Calculated properties

Li2Ca3AgSb3 (space group Amm2) / r²SCAN / volume: 25 Å^3/atom
monoclinic Li3CoMnO5 (space group C2/m) / r²SCAN+U / volume: 8 Å^3/atom
monoclinic RbSbP2S6 (space group P2_1) / r²SCAN+rVV10 / volume: 25 Å^3/atom
rhombohedral In3Pb (space group R-3m) / r²SCAN / volume: 28 Å^3/atom